Simulation summary

Stillinger-Weber (force field) predicts that ordered Cd0.25Hg0.75S (P-43m) has an alloy formation enthalpy from the F-43m parent compounds CdS and HgS of 0.033 meV atom⁻¹.